1. AgCu3F6 [C2/m]: DFT-r2SCAN mean on site force constant (Ag) 45 N/m, mean on site force constant (Cu) 172 N/m, mean on site force constant (F) 85 N/m